At the PBE level, CoPtAgAl [P4mm, #99] shows a longitudinal acoustic velocity (polycrystalline average) of 3.936 km/s, a transverse acoustic velocity v$_T$ in polycrystalline form of 1.675 km/s and a Debye temperature from elastic constants of 231.5 K.
At the PBE level, Nb4C3N [Pm-3m] shows a longitudinal acoustic velocity (polycrystalline average) of 8.483 km/s, a transverse acoustic velocity v$_T$ in polycrystalline form of 4.997 km/s and a Debye temperature from elastic constants of 738.1 K.
At the PET-OMat-S (machine-learned potential) level, ordered GaSb$_{0.25}$As$_{0.75}$ [P$\bar{4}$3m, #215] (using the In$_4$SbAs$_3$ cell parameters) shows a longitudinal acoustic velocity (polycrystalline average) of 3.513 km/s, a transverse acoustic velocity v$_T$ in polycrystalline form of 2.459 km/s and a Debye temperature from elastic constants of 252.1 K.
At the PET-OMat-S (machine-learned potential) level, MgTe [F-43m] shows a longitudinal acoustic velocity (polycrystalline average) of 3.369 km/s, a transverse acoustic velocity v$_T$ in polycrystalline form of 1.535 km/s and a Debye temperature from elastic constants of 158.1 K.
According to SevenNet-0+D3(BJ) (machine-learned potential), CdSc2O4 [Fd-3m] has a longitudinal acoustic velocity (polycrystalline average) of 6.564 km/s, a transverse acoustic velocity v$_T$ in polycrystalline form of 3.228 km/s and a Debye temperature from elastic constants of 457.2 K.
According to MACE-MPA-0 (machine-learned potential), MgNiO$_2$ [Fd$\bar{3}$m, #227] has a longitudinal acoustic velocity (polycrystalline average) of 7.882 km/s, a transverse acoustic velocity v$_T$ in polycrystalline form of 4.604 km/s and a Debye temperature from elastic constants of 713.4 K.
At the PET-OMat-S (machine-learned potential) level, ScSi3 [Pm-3m] shows a longitudinal acoustic velocity (polycrystalline average) of 5.661 km/s, a transverse acoustic velocity v$_T$ in polycrystalline form of 2.846 km/s and a Debye temperature from elastic constants of 380.8 K.
According to PET-OMat-S (machine-learned potential), ZrAg$_5$ [F$\bar{4}$3m, #216] has a longitudinal acoustic velocity (polycrystalline average) of 3.990 km/s, a transverse acoustic velocity v$_T$ in polycrystalline form of 2.061 km/s and a Debye temperature from elastic constants of 258.2 K.